Computed values

## Ir$_{2}$P(100) (Fm$\bar{3}$m)/In$_{4}$Se$_{3}$(100) (Pnnm) interface
r2SCAN+rVV10 results
remark: this method failed a lab check: work of separation
W$_{sep}$: 2.74 J/m^2

## Cu(111) (Fm$\bar{3}$m)/AuBr(001) (P4$_{2}$/ncm) interface
r2SCAN+rVV10 results
remark: this method failed a lab check: work of separation
W$_{sep}$: 0.422 J/m^2

## In$_{2}$Se$_{3}$(10$\bar{1}$0) (P6$_{1}$)/AlAs(110) (F$\bar{4}$3m) interface
r2SCAN+rVV10 results
W$_{sep}$: 0.726 J/m^2
shortest nearest-neighbour distance across the interface: 2.39 Å
interface dipole potential: 0.0364 eV

## Ir(110) (Fm$\bar{3}$m)/WC(10$\bar{1}$0) (P$\bar{6}$m2) interface
r2SCAN+rVV10 results
W$_{sep}$: 5.63 J/m^2
shortest nearest-neighbour distance across the interface: 1.96 Å
contact potential difference: -0.566 eV

## In(101) (I4/mmm)/V$_{8}$N(100) (P4$_{2}$/mnm) interface
r2SCAN+rVV10 results
W$_{sep}$: 2.82 J/m^2
shortest nearest-neighbour distance across the interface: 2.64 Å
contact potential difference: -0.946 eV

## GeO$_{2}$(101) (P4$_{2}$/mnm)/In$_{4}$Te$_{3}$(100) (Pnnm) interface
r2SCAN+rVV10 results
W$_{sep}$: 0.993 J/m^2
shortest nearest-neighbour distance across the interface: 2.18 Å
interface dipole potential: 0.242 eV

## LaMg$_{3}$(100) (Fm$\bar{3}$m)/SrHCl(001) (P4/nmm) interface
r2SCAN+rVV10 results
remark: this method failed a lab check: work of separation
W$_{sep}$: 0.358 J/m^2

## interface between Co(0001) and AlF$_{3}$(10$\bar{1}$0)
r2SCAN+rVV10 results
remark: this method failed a lab check: a work of adhesion's change between two substrates
W$_{sep}$: 0.260 J/m^2
W$_{adh}$ (upper limit 2 × metal surface energy): 0.259 J/m^2
contact angle: 154 deg

## NaYS$_{2}$(0001) (R$\bar{3}$m)/La$_{2}$O$_{3}$(0001) (P$\bar{3}$m1) interface
r2SCAN+rVV10 results
W$_{sep}$: 0.557 J/m^2
shortest nearest-neighbour distance across the interface: 2.49 Å
interface dipole potential: -1.47 eV

## HfO$_{2}$(111) (Fm$\bar{3}$m)/HfS$_{2}$(0001) (P$\bar{3}$m1) interface, coincidence cell 2
r2SCAN+rVV10 results
W$_{sep}$: 0.314 J/m^2
shortest nearest-neighbour distance across the interface: 2.96 Å
interface dipole potential: 0.0248 eV

## Re(10$\bar{1}$0) (P6$_{3}$/mmc)/La$_{2}$Si$_{2}$O$_{7}$(001) (P2$_{1}$/c) interface
r2SCAN+rVV10 results
remark: this method failed a lab check: work of separation
W$_{sep}$: 1.59 J/m^2

## CdSe(110) (F$\bar{4}$3m)/K$_{3}$AuO(110) (Pm$\bar{3}$m) interface
r2SCAN+rVV10 results
W$_{sep}$: 0.273 J/m^2
shortest nearest-neighbour distance across the interface: 3.23 Å
interface dipole potential: 2.41 eV

## Pnma LaScO3(001) on Pm-3m SrTiO3(110), fit 2
r2SCAN+rVV10 results
W$_{sep}$: 2.86 J/m^2
shortest nearest-neighbour distance across the interface: 1.95 Å
interface dipole potential: 0.00687 eV

## P6/mmm TaB2(10-11) on P-6m2 WC(10-10)
r2SCAN+rVV10 results
W$_{sep}$: 3.79 J/m^2
shortest nearest-neighbour distance across the interface: 1.60 Å
contact potential difference: -0.946 eV

## R-3c TeO3(0001) on R-3m Ba2PCl(0001), fit 2
r2SCAN+rVV10 results
W$_{sep}$: 1.71 J/m^2

## Ni$_{3}$P(110) (I$\bar{4}$)/La(110) (Fm$\bar{3}$m) interface
r2SCAN+rVV10 results
W$_{sep}$: 3.02 J/m^2
shortest nearest-neighbour distance across the interface: 2.69 Å
contact potential difference: 1.93 eV